* K2Ti2O5 [C2/m]: DD-r²SCANH E$_g$^dir − E$_g$ (DD-r2SCANH) 0.01 eV
* LaSbSiO$_6$ [P312, trigonal]: DD-r²SCANH with spin-orbit coupling E$_g$^dir − E$_g$ (DD-r2SCANH) 0.16 eV
* MgAl2SiP4 [Pmc21]: DD-r²SCANH E$_g$^dir − E$_g$ (DD-r2SCANH) 0.00 eV
* BeB2O4 [P21/c]: DD-r²SCANH E$_g$^dir − E$_g$ (DD-r2SCANH) 0.10 eV
* epsilon-Lu$_2$S$_3$: DD-r²SCANH with spin-orbit coupling E$_g$^dir − E$_g$ (DD-r2SCANH) 0.35 eV
* MgAl$_2$S$_4$ [I$\bar{4}$, tetragonal]: DD-r²SCANH E$_g$^dir − E$_g$ (DD-r2SCANH) 0.09 eV
* rooseveltite (BiAsO$_4$): DD-r²SCANH with spin-orbit coupling E$_g$^dir − E$_g$ (DD-r2SCANH) 0.09 eV
* InGeTaO6 [P42nm]: DD-r²SCANH with spin-orbit coupling E$_g$^dir − E$_g$ (DD-r2SCANH) 0.00 eV
* LiNbO$_3$ [Pna2$_1$, orthorhombic]: DD-r²SCANH with spin-orbit coupling E$_g$^dir − E$_g$ (DD-r2SCANH) 0.02 eV
* K4ZnO3 [Cc]: DD-r²SCANH with spin-orbit coupling E$_g$^dir − E$_g$ (DD-r2SCANH) 0.02 eV
* Y$_2$O$_3$ [R$\bar{3}$c, rhombohedral]: DD-r²SCANH with spin-orbit coupling E$_g$^dir − E$_g$ (DD-r2SCANH) 0.10 eV
* CdGa4ON4 [R3m]: DD-r²SCANH with spin-orbit coupling E$_g$^dir − E$_g$ (DD-r2SCANH) 0.00 eV
* MgO$_8$Sb$_2$Ti [Immm, No. 71]: DD-r²SCANH with spin-orbit coupling E$_g$^dir − E$_g$ (DD-r2SCANH) 0.00 eV
* SrZnO$_2$ [I$\bar{4}$m2, tetragonal]: DD-r²SCANH with spin-orbit coupling E$_g$^dir − E$_g$ (DD-r2SCANH) 0.00 eV
* ordered Ga$_2$Te$_{1.75}$Se$_{1.25}$ [P1, triclinic]: DD-r²SCANH with spin-orbit coupling E$_g$^dir − E$_g$ (DD-r2SCANH) 0.05 eV
* Dy$_2$O$_2$Se [P$\bar{3}$m1, trigonal]: DD-r²SCANH (remark: 4f levels left out) E$_g$^dir − E$_g$ (DD-r2SCANH) 0.21 eV